Computed values

We ran DD-r2SCAN + one-dimensional multiphonon theory with HSE06 coupling on Sc on Hf's site in monoclinic HfO2 (P21/c) (net spin 1 μB at charge 0 and 0 μB at charge -1) (remark: the same atoms are lower as another defect; the host also self-traps holes; from an extrapolated curve; near or past the s-wave limit, so it only shows fast capture; such values missed their lab check badly, and real capture can be far faster) and found that its direct multiphonon hole capture cross-section at 300 K, charge state -1 is 2.9e-12 cm².

We ran DD-r2SCAN + one-dimensional multiphonon theory with HSE06 coupling on interstitial Si in β-Si3N4 (P63/m) (net spin 1 μB at charge -1 and 0 μB at charge -2) (remark: other routes probably dominate; depends on where the coupling is taken; such values missed their lab check badly, and real capture can be far faster) and found that its σn(T = 300 K) for direct multiphonon capture of an electron at a defect of charge -1 is 4.9e-22 cm².

We ran HSE06 + one-dimensional multiphonon theory on a complex of a missing Ga atom and a missing N atom (v(Ga)–v(N)) in GaN (net spin 1 μB at charge +1 and 0 μB at charge 0) (remark: the carrier changes its orbital on the way; other routes probably dominate; depends on where the coupling is taken; such values missed their lab check badly, and real capture can be far faster) and found that its σn(T = 300 K) for direct multiphonon capture of an electron at a defect of charge +1 is 2.2e-21 cm², its σn(T = 150 K) for direct multiphonon capture of an electron at a defect of charge +1 is 4.2e-22 cm², its σn(T = 450 K) for direct multiphonon capture of an electron at a defect of charge +1 is 1.5e-20 cm², its electron capture coefficient Cn at 300 K by direct multiphonon capture, initial charge state +1 is 5.7e-14 cm³/s and its local Arrhenius activation energy of the electron-capture cross-section σn at about 300 K, trap charge +1 before capture is 0.10 eV.